First-principles data

Crystal  System  Theory  Result
[TaOF3(OH)(H2O)]⁻ dissolved in water  geometry: distorted octahedral, multiplicity: 1  ωB97M-V/SMD//B3LYP-D4 with no outer waters  min. Ta-F Wiberg bond order (WBO) 0.58; greatest Wiberg index W(Ta–F) 0.61; Ta–O(oxo) Wiberg bond order 1.67; Wiberg bond order of the Ta–hydroxide bond 0.80; Wiberg index of the tantalum–water bond 0.19
aqueous [TaF2(OH)3(H2O)]  distorted octahedral, singlet  ωB97M-V/SMD//B3LYP-D4 with no outer waters  min. Ta-F Wiberg bond order (WBO) 0.62; greatest Wiberg index W(Ta–F) 0.64; lowest Ta–OH Wiberg bond index 0.86; largest Ta–hydroxide Wiberg bond order 1.04; Wiberg index of the tantalum–water bond 0.29